crystal & symmetry & case & functional & remark & γ$_{surf}$ [J m⁻²] \\
\hline
orthorhombic NbTaAsP(1 0 0) surface & No. 44 & 6.7 Å slab & RPBE & doubtful: it includes the strain energy of another functional's geometry & 2.2 \\